Simulation summary

| formula | symmetry | system | theory | remark | result |
|---|---|---|---|---|---|
| [Sn(H2O)5]²⁺(aq) + NH3(aq) ⇌ [Sn(NH3)(H2O)5]²⁺(aq) | - | - | r2SCAN-D4/SMD//B3LYP-D4 with 12 explicit outer waters | the same calculation in ωB97M-V/SMD missed its lab check; the method's mean absolute error on like measurements is 1.9 log units | log10 of the complex formation constant at 25 °C -0.8 |
| product complex of the gas-phase ligand exchange Pt(MeCp)(CH3)3 + AlI3 → Pt(MeCp)(CH3)2I + Al(CH3)I2 | - | singlet | r2SCAN-D4//ωB97X-D3(BJ) | not checked against measurements | relative enthalpy ΔH at 298 K (isolated reactants taken as zero) -75.2 kJ mol⁻¹ |
| the reaction HCN* → CH* + N* on Rh(111) | - | - | optB88-vdW//rev-vdW-DF2 | not checked against measurements | reaction energy with each species adsorbed separately -0.66 eV |
| tantalum disilicide | #180 | neutral missing Si atom | r²SCAN | not checked against measurements | E_form vs. elemental bulk Si 1.99 eV |
| the gas-phase dissociative ionization e⁻ + iPr-amd → (CH3)2CHNC(CH3)N⁺ (rearranged) + iPr + 2 e⁻ | - | parent molecule: the neutral radical of the N,N'-diisopropylacetamidinato ligand | r2SCAN-D4//ωB97X-D3(BJ) | not checked against measurements | thermochemical threshold E_th(0 K) 8.48 eV |
| H–Si(100)(2×1) with one Si–H bond per dimer atom | - | surface Si atom (bonded to 3 Si, and to Cl of the adsorbate; level with the adsorbate-free surface's top heavy atom) beside the adsorbed product of the step Si-H* + MoCl5 → Si-Cl* + MoHCl4, coverage 0.85 per nm² | r2SCAN+rVV10 | the product may have lower forms | shortest Si–Si bond length 2.35 angstrom; length of the longest silicon–silicon bond 2.41 angstrom; substrate–adsorbate bond distance d(Si–Cl) 2.08 angstrom |
| CH3C(CH2)(CH3)N/MoSi2(112) adsorption system (tetragonal phase, Si-terminated, 16.9 Si/nm² preadsorbed) | - | 1.24 nm² cell | rev-vdW-DF2 | the surface itself rearranges; the layer rearranges into a lower form than its reference | net adsorbate charge (Bader partitioning of the electron density) -2.04 e; work function change upon adsorption, ΔΦ -0.69 eV; highest adsorbate normal-mode frequency (harmonic approximation) 3013 cm^-1 |
| isolated system of one neutral lithium atom and one neutral titanium atom | - | lowest electronic state found, head-on collision, by centre-of-mass energy | scalar-relativistic PBE0 | not checked against measurements | r_min(E = 1 eV) 1.773 angstrom; r_min(E = 3 eV) 1.476 angstrom; r_min(E = 10 eV) 1.147 angstrom; r_min(E = 30 eV) 0.897 angstrom; r_min(E = 100 eV) 0.628 angstrom; r_min(E = 300 eV) 0.418 angstrom |
| adsorbate-free W(110) against non-crystalline Si3N4 with 4.3 NH2 and 4.3 NH per square nanometre | - | initial uptake of HfCl4 after the inhibitor C6H6 (100 Pa; a layer with a one-molecule gap in each cell wherever it stays), precursor at 10 Pa | transition-state theory on rev-vdW-DF2//r2SCAN+rVV10 (no better than guessing on published processes) | this method missed its lab check on sticking probabilities; first steps on ideal surfaces, not a film's selectivity; one patch of a glass that a learned potential made; the slab has a lower form; this approach missed its lab check on selectivity; uptake on Si3N4 may be too high; uptake on W(110) may be too high | log10 uptake rate on W(110) minus log10 uptake rate on Si3N4 at 150 °C 0.0; log10 uptake rate on W(110) minus log10 uptake rate on Si3N4 at 250 °C 0.0; log10 uptake rate on W(110) minus log10 uptake rate on Si3N4 at 350 °C 0.0 |
| an extra Sn atom in amorphous Al2O3 | - | charge +1, Fermi level at mid-gap, mean over cells' lowest sites | r2SCAN+rVV10 on r2SCAN geometries | not checked against measurements; a learned potential made the glass | E_sol (ref. bulk Sn) 2.18 eV; E_sol (ref. free Sn atom) -1.21 eV |
| w-Ga0.75Sc0.25N:La with La at 16.7% of cation sites | - | stress-free, one quasi-random Ga28Sc12La8N48 cell | r2SCAN+rVV10 | - | crystal density 5.518 g/cm3; effective frequency of polar phonons polarised perpendicular to c 441 cm^-1; effective IR-active phonon frequency for E ∥ c 389 cm^-1 |
| HZO | #7 | missing O atom, polar orthorhombic phase, Hf and Zr in alternate (001) planes, charge +1, spin 1/2, on the O site with 1 Hf and 2 Zr at a mean 2.11 Å, about C1 symmetry, nucleus: Hf with 7 O at 2.04 to 2.27 Å, 6.48 Å from the atom with the most spin | HSE | the isotropic part lacks core polarization | ¹⁷⁷Hf Fermi contact hyperfine interaction 15.0 MHz; ¹⁷⁷Hf anisotropic hyperfine parameter b (A∥ = a + 2b) 0.47 MHz |
| amorphous InGaZnO4 of low density (5.24 g/cm³) | - | O atom (bonded to 2 In, 1 Ga and 1 Zn; 3.41 Å from the defect) at interstitial H (charge +1; as a hydroxyl; nearest metals Ga at 2.4 Å, Zn at 2.5 Å, In at 2.9 Å, Zn at 2.9 Å and Zn at 3.0 Å) | LAK on r2SCAN geometries | such values missed their lab check; a learned potential made the glass; includes a lasting rearrangement of the glass | nuclear quadrupole coupling constant C_Q of ¹⁷O 1.95 MHz |
| the gas-phase dissociative electron attachment e⁻ + CF2CFCF2 → CF2=C=CF2⁻ + F | - | parent molecule: pentafluoroallyl radical | CCSD(T)//ωB97X-D3(BJ) | not checked against measurements | thermochemical threshold E_th(0 K) 2.11 eV |
| Ruddlesden-Popper-type Sr3Zr2O7 | - | (001) film at -2% biaxial strain, space group Cmc21, the ideal Ruddlesden-Popper cell's axes a ≤ b | LDA | the same calculation in r2SCAN+rVV10 missed its lab check; r2SCAN+rVV10 missed a lab check of how strain shifts anatase's soft mode | wavenumber of the soft transverse optical phonon polarised along a 148 cm^-1; frequency of the b-polarised soft phonon 148 cm^-1; soft-mode frequency along the c axis 194 cm^-1; fraction of the a-axis ionic permittivity due to the soft mode 0.11; relative weight of the soft mode in the phonon part of the permittivity (E ∥ b) 0.11; c-axis soft-mode contribution normalized to the c-axis ionic dielectric constant 0.18 |
| lone copper adatom at an A step on Cu(111) whose edge has bismuth in every second site | - | - | transition-state theory on r2SCAN+rVV10 | this method missed its lab check on barriers; the adatom is metastable, as it's lower once it enters or rearranges the surface; the added element's arrangement is assumed; only a scale, as the barrier is under 3 kT | Γ_hop per path on the terrace at 100 °C 1.6e+11 s⁻¹; Γ_hop per path on the terrace at 250 °C 3.3e+11 s⁻¹; Γ_hop per path on the terrace at 400 °C 4.9e+11 s⁻¹ |
| freestanding rutile-type TiO2 (P42/mnm) nanosheet with (110) faces and a thickness of 4 cation layers | - | 2×1 cell, with 2 × (O replaced by 2 F) on each face per 38 Å² cell | r2SCAN+rVV10 | not checked against measurements | surface stress along the 5.90 Å cell edge (tensile positive) 0.04 N/m; in-plane surface stress normal to the 5.90 Å lattice vector (positive = tensile) 2.19 N/m; shear surface stress abs(f_12) (axis 1 along the 5.90 Å lattice vector) 0.00 N/m |
| GaN(10-10) (initially clean) + 1.0 HF(ads) per nm² | - | 0.99 nm² cell | r2SCAN+rVV10 | - | VBM of the upper half of the slab vs. vacuum -6.34 eV; lowest unoccupied state in the upper half of the slab, referenced to the vacuum level -4.31 eV |
| Si3N4 on the polar faces of GaN | - | Si atom (bonded to 2 N at 1.75 to 1.82 Å and 2 Si at 2.30 to 2.47 Å; 0.8 Å from the defect's centre; 3.9 Å into the amorphous Si3N4 from the interface at the Ga face (0001) of GaN) at an N vacancy (charge -1; 3.7 Å into the amorphous Si3N4 from the interface at the Ga face (0001) of GaN) in a stack | HSE06 ΔSCF | atoms' shifts narrowly missed their lab check; one small model of the interface; includes a wider rearrangement of the stack; atoms move off their sites; the frozen core made Si's shifts 12% too large in test molecules | Si 2p BE shift vs. the same atom without the defect -1.96 eV |
| TiF3 adspecies on the Si termination of C54 TiSi2(111) | - | - | detailed balance with unit sticking on r2SCAN+rVV10//rev-vdW-DF2 | the same calculation in rev-vdW-DF2 missed its lab check on binding energies | desorption rate constant at 200 °C, log10(k/s⁻¹) -1.7; desorption rate constant at 300 °C, log10(k/s⁻¹) 1.5; desorption rate constant at 400 °C, log10(k/s⁻¹) 3.6 |
| atomic F adsorbed on diamond(111), with one H on each top C atom | - | coverage 1.14 per nm² | r2SCAN+rVV10 | the gap nearly closes, so it's sensitive to the cell and method; at best metastable, as a reacted form is lower in r2SCAN+rVV10 | minimum non-bonding separation of adsorbate F from surface H 2.00 angstrom |
| W(110) with 8.0 F/nm² on the terrace | - | etch step *WOF2 + *F → WOF3(g) (the W is an adatom, and takes F from the terrace), 1.13 nm² cell | r2SCAN+rVV10 | not checked against measurements; the open-shell product is less sure | E_rxn to the isolated products 4.54 eV; E_des of the gaseous product 4.59 eV |
| a 5-atom Mo cluster on θ-TaN(0001), with a full layer of NH in the places of the next N | - | - | GGA-PBEsol | an idealized termination; the same calculation in r2SCAN+rVV10 missed its lab check; reactions weren't searched for, so a lower one may exist | ΔE (surface-bond-breaking vs lowest-energy intact configuration) -2.43 eV |
| substitutional C impurity at a lattice site 4.4 Å beneath the (110) surface of Mo | - | C relaxes off the site | rev-vdW-DF2 | - | height of the carbon atom over the uppermost atoms of the pristine surface -5.25 angstrom; off-site displacement of C 1.21 angstrom; shortest d(C–Mo) 2.13 angstrom; net charge on carbon (Bader partitioning) -1.19 e; maximum relaxation distance of any host atom 0.21 angstrom |